With r2SCAN meta-GGA, we obtain for polar orthorhombic (Pca21) Hf0.5Zr0.5O2 with Ca on 6.25% of the cation sites and compensating vacancies on 3.12% of the O sites ((001) film at -2% biaxial strain, one quasi-random Hf15Zr15Ca2O62 cell) (remark: not checked against measurements) a tr(ε^S)/3 (static, relative) of 22.2, an ε⊥ (static, normal to the film plane, fixed strain) of 25.5, a tr(ε∞)/3 of 4.75, a low-frequency dielectric constant along [100], the long axis, at constant strain of 19.2, a static dielectric constant along b at fixed strain of 21.8 and a static dielectric constant along the polar c axis at fixed strain of 25.5.
With r2SCAN meta-GGA, we obtain for tetragonal (P42/nmc) Hf0.5Zr0.5O2 with Y on 12.5% of the cation sites, Ce on 6.25% of the cation sites and compensating vacancies on 3.12% of the O sites (stress-free, one quasi-random Hf13Zr13Y4Ce2O62 cell) (remark: the same calculation in r2SCAN+rVV10 missed its lab check; the tetragonal cell is distorted, and is tetragonal only on average; nearer to cubic than to tetragonal) a tr(ε^S)/3 (static, relative) of 28.7, a smallest principal static relative permittivity, strain-clamped of 27.1, an intermediate principal clamped static permittivity ε^S of 28.2 and a highest principal static k value at fixed strain of 30.6.
With DFT-LDA, we obtain for polar o-HfO₂ with 6.25% of the cations replaced by Sn ((111) film at -2% biaxial strain, one quasi-random Hf30Sn2O64 cell) (remark: not checked against measurements) a tr(ε^S)/3 (static, relative) of 19.9, an ε⊥ (static, normal to the film plane, fixed strain) of 21.1, a tr(ε∞)/3 of 5.17, a low-frequency dielectric constant along [100], the long axis, at constant strain of 17.9, a static dielectric constant along b at fixed strain of 21.5 and a static dielectric constant along the polar c axis at fixed strain of 20.3.
Calculations on Hf₀.₇₅Zr₀.₂₅O₂ with the monoclinic P21/c structure, Ba acceptors on 3.12% of the cation sublattice, O-site vacancies (1.56%) providing charge compensation (stress-free, one quasi-random Hf23Zr8BaO63 cell) with r2SCAN+rVV10 yield a tr(ε^S)/3 (static, relative) of 18.2, a smallest principal static relative permittivity, strain-clamped of 15.1, an intermediate principal clamped static permittivity ε^S of 19.4 and a highest principal static k value at fixed strain of 20.2.
With r2SCAN meta-GGA, we obtain for tetragonal (P42/nmc) Hf0.75Zr0.25O2 with uncompensated vacancies on 6.25% of the O sites (stress-free, one quasi-random Hf24Zr8O60 cell) (remark: the same calculation in r2SCAN+rVV10 missed its lab check; the tetragonal cell is distorted, and is tetragonal only on average; the cell is held, and may deform if free; linear only in small fields; functionals disagree widely) a tr(ε^S)/3 (static, relative) of 50.4, a smallest principal static relative permittivity, strain-clamped of 19.3, an intermediate principal clamped static permittivity ε^S of 53.0 and a highest principal static k value at fixed strain of 78.8.
Calculations on anion-doped polar o-Hf₀.₅Zr₀.₅O₂ with 3.12% of the anion sites occupied by N and 1.56% of the O sites vacant as charge compensation ((001) film at +2% biaxial strain, one quasi-random Hf16Zr16O61N2 cell) with r2SCAN meta-GGA (remark: not checked against measurements) yield a tr(ε^S)/3 (static, relative) of 26.0, an ε⊥ (static, normal to the film plane, fixed strain) of 26.9, a tr(ε∞)/3 of 4.93, a low-frequency dielectric constant along [100], the long axis, at constant strain of 21.9, a static dielectric constant along b at fixed strain of 29.0 and a static dielectric constant along the polar c axis at fixed strain of 26.9.
With GGA-PBEsol, we obtain for anatase TiO2 with 1 Ce for Ti in 16 formula units (stress-free, space group C2, the ideal anatase cell's axes a ≤ b, single domain at 0 K and fixed strain) (remark: the same calculation in r2SCAN+rVV10 missed its lab check; the cell is polar, so this may be a frozen ferroelectric's response) an average total (electronic + ionic) dielectric constant of 64.0, a static dielectric tensor component εaa of 78.8, a b-axis static dielectric constant of 78.8 and a static dielectric tensor component εcc of 34.4.
With DFT-LDA, we obtain for a (101) superlattice of rutile TiO2 and GeO2 (2 and 1 cation planes in turn, stress-free, space group P21/c, the ideal rutile cell's axes, single domain at 0 K and fixed strain) (remark: the same calculation in r2SCAN+rVV10 missed its lab check; undoped rutile TiO2 comes out much too soft) an average total (electronic + ionic) dielectric constant of 39.0, an out-of-plane static dielectric constant of 34.7, a static dielectric tensor component εaa of 35.3, a b-axis static dielectric constant of 45.6 and a static dielectric tensor component εcc of 36.0.
With r2SCAN meta-GGA, we obtain for Ce-substituted Hf₀.₅Zr₀.₅O₂ with the tetragonal P42/nmc structure and an Ce cation fraction of 12.5% (clamped to the polar phase's (001) plane at -2% biaxial strain, in its own lowest orientation, one quasi-random Hf14Zr14Ce4O64 cell) (remark: the same calculation in r2SCAN+rVV10 missed its lab check; the tetragonal cell is distorted, and is tetragonal only on average) a tr(ε^S)/3 (static, relative) of 33.2, an out-of-plane static k value at fixed strain (4-fold axis perpendicular to the film plane) of 20.7, a smallest principal static relative permittivity, strain-clamped of 20.7, an intermediate principal clamped static permittivity ε^S of 34.0 and a highest principal static k value at fixed strain of 45.0.
With r2SCAN+rVV10, we obtain for 3.12 cat.% Si-doped tetragonal ZrO₂ (P42/nmc) with 1.56% uncompensated O vacancies per O site (stress-free, one quasi-random Zr31SiO63 cell) (remark: this method missed its lab check) a tr(ε^S)/3 (static, relative) of 40.6, a smallest principal static relative permittivity, strain-clamped of 20.4, an intermediate principal clamped static permittivity ε^S of 49.1 and a highest principal static k value at fixed strain of 52.2.
With r2SCAN meta-GGA, we obtain for Hf₀.₅Zr₀.₅O₂ in the polar orthorhombic Pca2_1 phase ((101) film at +2% biaxial strain, one quasi-random Hf16Zr16O64 cell) (remark: not checked against measurements) a tr(ε^S)/3 (static, relative) of 26.4, an ε⊥ (static, normal to the film plane, fixed strain) of 23.8, a tr(ε∞)/3 of 4.87, a low-frequency dielectric constant along [100], the long axis, at constant strain of 21.2, a static dielectric constant along b at fixed strain of 30.1 and a static dielectric constant along the polar c axis at fixed strain of 28.0.
Calculations on t-ZrO₂ (P42/nmc) (clamped to the polar phase's (101) plane at -1% biaxial strain, in its own lowest orientation) with r2SCAN meta-GGA (remark: the same calculation in r2SCAN+rVV10 missed its lab check) yield a tr(ε^S)/3 (static, relative) of 48.6, a clamped out-of-plane static dielectric constant, with the fourfold axis tilted about 45° from the normal of 44.6, a smallest principal static relative permittivity, strain-clamped of 17.9, an intermediate principal clamped static permittivity ε^S of 60.0 and a highest principal static k value at fixed strain of 68.0.
Calculations on HfO₂ with the monoclinic P21/c structure, Er acceptors on 6.25% of the cation sublattice, O-site vacancies (1.56%) providing charge compensation (clamped to the polar phase's (111) plane at 0% biaxial strain, in its own lowest orientation, one quasi-random Hf30Er2O63 cell) with r2SCAN+rVV10 (remark: not checked against measurements; the monoclinic phase is strongly distorted) yield a tr(ε^S)/3 (static, relative) of 23.7, a clamped static ε⊥, with the long axis at approx. 55° and the twofold axis at approx. 55° to the film normal and the normal within its acute angle of 21.5, a tr(ε∞)/3 of 4.51, a smallest principal static relative permittivity, strain-clamped of 15.7, an intermediate principal clamped static permittivity ε^S of 22.1 and a highest principal static k value at fixed strain of 33.4.
With DFT-LDA, we obtain for anatase TiO2 ((001) film strained 50% of the way to the lattice of CaRuO3, space group I41/amd, the ideal anatase cell's axes a ≤ b, single domain at 0 K and fixed strain) (remark: the same calculation in r2SCAN+rVV10 missed its lab check) an average total (electronic + ionic) dielectric constant of 47.8, a static dielectric constant perpendicular to the film of 27.4, a static dielectric tensor component εaa of 58.0, a b-axis static dielectric constant of 58.0 and a static dielectric tensor component εcc of 27.4.
With r2SCAN meta-GGA, we obtain for ZrO₂ with the monoclinic P21/c structure, Gd acceptors on 6.25% of the cation sublattice, O-site vacancies (1.56%) providing charge compensation (clamped to the polar phase's (001) plane at -3% biaxial strain, in its own lowest orientation, one quasi-random Zr30Gd2O63 cell) (remark: not checked against measurements; the monoclinic phase is strongly distorted) a tr(ε^S)/3 (static, relative) of 19.0, an out-of-plane static permittivity at fixed strain, long axis along the film normal and twofold axis in plane of 16.5, a tr(ε∞)/3 of 4.79, a smallest principal static relative permittivity, strain-clamped of 16.2, an intermediate principal clamped static permittivity ε^S of 19.7 and a highest principal static k value at fixed strain of 21.1.
Calculations on ZrO₂ in the polar orthorhombic Pca2_1 structure with Gd replacing 6.25% and Ce replacing 3.12% of the cations, charge-balanced by vacancies on 1.56% of the O sites (stress-free, one quasi-random Zr29Gd2CeO63 cell) with r2SCAN meta-GGA yield a tr(ε^S)/3 (static, relative) of 27.1, a low-frequency dielectric constant along [100], the long axis, at constant strain of 22.5, a static dielectric constant along b at fixed strain of 28.4 and a static dielectric constant along the polar c axis at fixed strain of 30.4.